{"compound": "NbSi₂ (niobium disilicide)", "space_group": "P6₂22", "system": "vacancy-mediated migration of Na, on the Si sublattice, in a pair with one Si vacancy", "method": "r2SCAN", "remark": "not checked against measurements", "vacancy–solute binding energy, positive for attraction [eV]": 0.77}
{"compound": "PtAl2", "space_group": "Fm-3m", "system": "Re migration by the vacancy mechanism, on Al's site, paired with a vacancy of Al", "method": "PBEsol on r²SCAN geometries", "remark": "not checked against measurements; a structure wasn't relaxed in its final electronic state", "vacancy–solute binding energy, positive for attraction [eV]": 0.43}
{"compound": "RhSi (rhodium silicide)", "space_group": "Pnma", "system": "vacancy-mediated migration of Y, at a Rh lattice site with a paired Rh vacancy, cell axes ordered b < a < c", "method": "r2SCAN", "remark": "not checked against measurements; may not be converged with the cell's size; the host rearranges differently round the pair and the lone vacancy", "vacancy–solute binding energy, positive for attraction [eV]": 1.61}
{"compound": "Ti₃SiC₂ (titanium silicon carbide)", "space_group": "P6₃/mmc", "system": "vacancy-mediated migration of Re, on the Si sublattice, in a pair with one Si vacancy", "method": "RPBE on r²SCAN geometries", "remark": "not checked against measurements", "vacancy–solute binding energy, positive for attraction [eV]": 0.01}